First-principles data

crystal  case  theory  remark  binding energy relative to the free atom (positive = bound) [eV]
single Cu adatom on fluorinated α-Al2O3(0001), with 15.3 bridging F per nm²  prior to any reaction with the substrate  r²SCAN+rVV10  this method missed its lab check  0.14
single W atom adsorbed on Mo(110)  prior to any reaction with the substrate  r²SCAN+rVV10  this method missed its lab check  6.50
single Ir adatom on α-cristobalite SiO2(101) with 4.9 NH2 per nm²  prior to any reaction with the substrate  rev-vdW-DF2  the same calculation in r2SCAN+rVV10 missed its lab check; the surface is metastable, as it has a lower form  3.22
single Rh adatom on Si(111), with one CH3 on each top Si atom  prior to any reaction with the substrate  r²SCAN+rVV10  this method missed its lab check; may include a change of the surface itself; an atom lies within the surface  4.70
single Cu adatom on monolayer MoTe₂  prior to any reaction with the substrate  DFT-PBEsol  the same calculation in r2SCAN+rVV10 missed its lab check  1.75
a single Ta adatom on monolayer h-BN  unreacted with the surface  rev-vdW-DF2  the same calculation in r2SCAN+rVV10 missed its lab check  0.69
single Co atom adsorbed on the pristine β-Mo₂N(001) surface  prior to any reaction with the substrate  RPBE  the same calculation in r2SCAN+rVV10 missed its lab check  3.18
single Cu adatom on bare hexagonal La2O3(0001)  prior to any reaction with the substrate  DFT-PBEsol  the same calculation in r2SCAN+rVV10 missed its lab check  1.25
Rh_1 on clean InP(110)  adsorbate–surface reactions permitted  rev-vdW-DF2  the same calculation in r2SCAN+rVV10 missed its lab check; it reacts with the surface, and a lower structure may well be missing  4.67
single Ir adatom on monolayer MoS₂  prior to any reaction with the substrate  DFT-PBEsol  the same calculation in r2SCAN+rVV10 missed its lab check  4.08
single Pd atom adsorbed on the bare Ta-terminated θ-TaN(0001) surface  prior to any reaction with the substrate  DFT-PBEsol  the same calculation in r2SCAN+rVV10 missed its lab check  5.42
single Ag adatom on NH-covered TiN(111) (θ_NH = 1 ML, occupying the next N layer's sites)  prior to any reaction with the substrate  r²SCAN+rVV10  this method missed its lab check; an idealized termination  0.68
single Co atom adsorbed on Ta(110)  prior to any reaction with the substrate  RPBE  the same calculation in r2SCAN+rVV10 missed its lab check  4.37
single Ag adatom on monolayer WSe₂  prior to any reaction with the substrate  r²SCAN+rVV10  this method missed its lab check  0.71
Ag_1 on clean TiC(100)  prior to any reaction with the substrate  r²SCAN+rVV10  this method missed its lab check  1.82
Rh_1 on clean AlN(101̄0)  prior to any reaction with the substrate  HSE06+D3(BJ)//r²SCAN+rVV10  the same calculation in r2SCAN+rVV10 missed its lab check  3.19